DFT-HSE06 run on CaMnZnP2 (space group P2/m) finished: calculated band gap = 1.56 eV
HSE06 with spin-orbit coupling run on monoclinic AuNaTe (space group P2₁/m) finished: calculated band gap = 1.87 eV
DFT-HSE06 run on trigonal Pb₂GeTeSe₂ (space group P3m1) finished: calculated band gap = 0.88 eV
r2SCAN+D4 run on trigonal selenium disulphide (space group P-3m1) finished: calculated band gap = 0.75 eV